Zn on Al's site near the interface of amorphous Al2O3 on amorphous InGaZnO4, 2.0 Å into the amorphous Al2O3 from interface 2, at a site bonded to 4 O by HISS (remark: one site in one model; involves a charge at which the stack's own anions bond to each other; not converged with the cell's size; the same calculation in HSE06 missed its lab check) → (+1/-1) charge transition level above the a-InGaZnO4 VBM 1.51 eV
substitutional carbon (C_O) with additional hydrogen near the a-SiO2/a-InGaZnO4 heterointerface, 2.2 Å into the amorphous InGaZnO4 from interface 2 by TASK (remark: one site in one model; one charge is only metastable; the glass itself may hold the carrier; includes a wider rearrangement of the stack; an unsure charge correction; the same calculation in HSE06 missed its lab check) → (+3/+2) charge transition level above the a-InGaZnO4 VBM 2.54 eV
Zn replacing Hf near the interface of an amorphous HfO2 layer on amorphous InGaZnO4, 5.5 Å into the amorphous HfO2 from interface 2, at a site bonded to 7 O by r2SCAN meta-GGA (remark: one site in one model; a metastable level in HSE06; involves a charge at which the stack's own anions bond to each other; the same calculation in HSE06 missed its lab check) → (0/-1) charge transition level above the a-InGaZnO4 VBM 1.05 eV